* orthorhombic Si₇C₄Ge₃ [No. 44], -3.6% (001) biaxial strain: LDA (remark: doubtful) energy relative to the unstrained cell 28.22 meV/atom
* rhombohedral In₅PAs₂Sb₂ [No. 160], +3% (0001) biaxial strain: PBE energy relative to the unstrained cell 15.28 meV/atom, mean in-plane stress, positive in tension 2.454 GPa
* tetragonal RbAgCuBr₄ [No. 131], -1% (100) biaxial strain: RPBE energy relative to the unstrained cell 0.414 meV/atom, mean in-plane stress, positive in tension -0.218 GPa
* HfTiSe2Te2, sheet, +0.5% uniaxial strain along a shortest lattice vector: SevenNet-l3i5 (machine-learned potential) energy relative to the unstrained cell 0.127 meV/atom, uniaxial stress, positive in tension 0.193 N/m
* orthorhombic Sn₂GeSiO₈ [No. 47], -1.6% uniaxial deformation along [100]: MACE-MPA-0 (machine-learned potential) energy relative to the unstrained cell 2.663 meV/atom, uniaxial stress, positive in tension -4.972 GPa
* monoclinic Ta₃NbO₁₀ [No. 8], -0.75% (100) biaxial strain: PET-OMat-S (machine-learned potential) energy relative to the unstrained cell 1.770 meV/atom, mean in-plane stress, positive in tension -2.436 GPa
* ilmenite-type MnSnO₃, +1.5% (0001) biaxial strain: rigid-ion Morse (force field) energy relative to the unstrained cell 5.147 meV/atom, mean in-plane stress, positive in tension 4.457 GPa
* trigonal InGa₃As₂Sb₂ [No. 156], +2.4% (0001) biaxial strain: AM05 energy relative to the unstrained cell 11.29 meV/atom, mean in-plane stress, positive in tension 2.527 GPa
* beta-tridymite SiO2 [P63/mmc], -1.2% uniaxial strain along [11-20]: r2SCAN energy relative to the unstrained cell 1.311 meV/atom, uniaxial stress, positive in tension -1.943 GPa
* Ca2SnSb [Amm2], +2.4% biaxial strain in the (010) plane, other dimensions held: MACE-MPA-0 (machine-learned potential) energy relative to the unstrained cell 8.254 meV/atom, mean in-plane stress, positive in tension 1.710 GPa
* HfSeTe, free-standing 2D crystal, under an in-plane biaxial strain of +1%: PBE energy relative to the unstrained cell 1.244 meV/atom, mean in-plane stress, positive in tension 0.615 N/m
* zincblende InP, -2.25% uniaxial deformation along [110]: r2SCAN energy relative to the unstrained cell 3.967 meV/atom, uniaxial stress, positive in tension -2.191 GPa
* GeSi2O6 [C2], +1% biaxial strain in the (001) plane: rigid-ion Morse (force field) energy relative to the unstrained cell 0.632 meV/atom, mean in-plane stress, positive in tension 0.749 GPa
* 10H-ZnS, +1.2% uniaxial deformation along [0001]: PBE energy relative to the unstrained cell 1.020 meV/atom, uniaxial stress, positive in tension 1.362 GPa
* orthorhombic InBi [No. 71], -0.5% uniaxial deformation along [100]: PBEsol (remark: doubtful) energy relative to the unstrained cell 0.195 meV/atom
* hexagonal ZnTe [No. 186], +1% (0001) biaxial strain: PBEsol energy relative to the unstrained cell 1.862 meV/atom, mean in-plane stress, positive in tension 1.005 GPa
* Cu2Ti3TeP6O24 [R3], +3% biaxial strain in the (0001) plane, other dimensions held: PET-MAD-S 1.6+D3(BJ) (machine-learned potential) energy relative to the unstrained cell 17.75 meV/atom, mean in-plane stress, positive in tension 7.293 GPa
* rutile TiO₂ [No. 136], -1% uniaxial deformation along [001]: rSCAN energy relative to the unstrained cell 1.525 meV/atom, uniaxial stress, positive in tension -4.193 GPa
* tetragonal In₄PAsSb₂ [No. 82], -1.5% (001) biaxial strain: LDA energy relative to the unstrained cell 3.025 meV/atom, mean in-plane stress, positive in tension -1.102 GPa
* trigonal Al₂PAs [No. 156], +0.5% uniaxial deformation along [11-20]: r2SCAN energy relative to the unstrained cell 0.211 meV/atom, uniaxial stress, positive in tension 0.625 GPa
* trigonal TaWAl₁₀ [No. 149], +2.4% strain along the [11-20] axis, no transverse cell relaxation: PBE energy relative to the unstrained cell 5.809 meV/atom, uniaxial stress, positive in tension 4.780 GPa
* GaS, sheet, +2.4% biaxial strain in its plane: PET-OMat-S (machine-learned potential) energy relative to the unstrained cell 9.469 meV/atom, mean in-plane stress, positive in tension 2.082 N/m
* TiSiO4 [Cmmm], +1.5% biaxial strain in the (001) plane: PET-MAD-S 1.6 (machine-learned potential) energy relative to the unstrained cell 5.515 meV/atom, mean in-plane stress, positive in tension 6.229 GPa
* Ruddlesden-Popper Sr₂ZrO₄ [No. 139], -0.5% uniaxial deformation along [110]: r2SCAN energy relative to the unstrained cell 0.222 meV/atom, uniaxial stress, positive in tension -0.804 GPa
* tetragonal SrBaHf₂O₆ [No. 123], (110) in-plane biaxial strain of +1.6%, no out-of-plane cell relaxation: PBE energy relative to the unstrained cell 8.088 meV/atom, mean in-plane stress, positive in tension 5.680 GPa
* wurtzite ZnO [P63mc], -0.75% uniaxial strain along [11-20]: PBE+D3 energy relative to the unstrained cell 0.169 meV/atom, uniaxial stress, positive in tension -0.612 GPa
* body-centered cubic Ta, +1.5% (001) biaxial strain: PET-OMAD-S (machine-learned potential) energy relative to the unstrained cell 2.759 meV/atom, mean in-plane stress, positive in tension 1.726 GPa
* tetragonal GeSi₂ [No. 119], +1% (001) biaxial strain: Tersoff (force field) energy relative to the unstrained cell 1.909 meV/atom, mean in-plane stress, positive in tension 1.455 GPa
* MnP-type NiSi [Pnma], -2% biaxial strain in the (010) plane: LDA energy relative to the unstrained cell 5.832 meV/atom, mean in-plane stress, positive in tension -4.159 GPa
* orthorhombic Nb₂O₅ [No. 59], +2.25% (010) biaxial strain: SevenNet-0+D3(BJ) (machine-learned potential) energy relative to the unstrained cell 8.296 meV/atom, mean in-plane stress, positive in tension 3.845 GPa
* rhombohedral Mg₂TiGeO₆ [No. 146], +0.5% (0001) biaxial strain: MACE-MPA-0 (machine-learned potential) energy relative to the unstrained cell 0.648 meV/atom, mean in-plane stress, positive in tension 1.975 GPa
* monoclinic SnSSe [No. 10], +3% uniaxial deformation along [001]: PBE+D3 energy relative to the unstrained cell 6.509 meV/atom, uniaxial stress, positive in tension 2.763 GPa